Crystal	Space group	Theory	Result
La6Sb4O12Te3	Fd-3m	r2SCAN	electron band mass 0.70 mₑ
CsUSeS	R3m	r2SCAN+rVV10	Bader partial charge averaged over Cs sites 0.76 e; Bader partial charge averaged over U sites 1.87 e; Bader partial charge averaged over Se sites -1.27 e; Bader partial charge averaged over S sites -1.36 e